{"compound": "Sc2TiNbGe2", "space_group": "P-4m2", "system": "(001) surface, 22.0 Å film", "method": "HSE06", "calculated band-gap energy [eV]": 0.00}
{"compound": "AgHS", "space_group": "Ama2, orthorhombic", "method": "TASK", "calculated band-gap energy [eV]": 2.17}
{"compound": "Zn2SeTe", "space_group": "Cm, monoclinic", "system": "(010) surface plane, 6.2 Å film", "experimental value": "bulk ZnSe0.5Te0.5 (alloy, F-43m): band gap = 2.12 eV", "method": "HISS", "calculated band-gap energy [eV]": 2.93}
{"compound": "intermetallic Co2Pt2NiAl", "space_group": "C2/m, monoclinic", "system": "(010) surface plane, 3.7 Å film", "method": "HSE06", "calculated band-gap energy [eV]": 0.00}
{"compound": "lanthanum titanium aluminum germanide (LaTiAlGe2)", "space_group": "I-4m2, tetragonal", "system": "(100) surface plane, 4.1 Å film", "method": "LDA", "calculated band-gap energy [eV]": 0.21}
{"compound": "intermetallic MnFe4", "space_group": "Fmmm, orthorhombic", "method": "HISS", "calculated band-gap energy [eV]": 0.00}
{"compound": "titanium manganese antimonide (TiMnSb)", "space_group": "P4/nmm, tetragonal", "system": "(100) surface plane, 10.2 Å film", "method": "MS-PBEl", "remark": "doubtful", "calculated band-gap energy [eV]": 0.00}
{"compound": "V2RhPd2", "space_group": "I4/mmm", "system": "(110) surface, 7.6 Å film", "method": "r2SCAN", "calculated band-gap energy [eV]": 0.00}